Calculated properties

Crystal & System & Method & Remark & ¹⁷O QCC (C_Q) [MHz] \\
\hline
low-density non-crystalline InGaZnO$_{4}$ (mass density 5.53 g/cm³) & O atom (bonded to 1 In, 1 Ga and 1 Zn; to 1 In, 2 Ga and 1 Zn without the defect; 3.57 Å from the defect) at an O vacancy (charge +2; the missing O was bonded to 2 In and 1 Ga; nearest metals In at 2.1 Å, In at 2.5 Å, Ga at 2.6 Å, Ga at 3.2 Å and Zn at 3.6 Å) & HSE06 on r²SCAN geometries & such values missed their lab check; a learned potential made the glass; includes a lasting rearrangement of the glass & -3.80 \\